According to r²SCAN+U, monoclinic Zn3In2Te6 in #5 (temperature: 300) has a c-axis lattice thermal conductivity at 300 K from the Boltzmann transport equation with r2SCAN+U of 3.90 W m-1 K-1 and a Δκ_lat/κ_lat on full isotopic enrichment of every element (r2SCAN+U, 300 K) of 1.4 %.
According to r²SCAN+U, orthorhombic GaVO4 in #63 (temperature: 300) has a c-axis lattice thermal conductivity at 300 K from the Boltzmann transport equation with r2SCAN+U of 11.04 W m-1 K-1.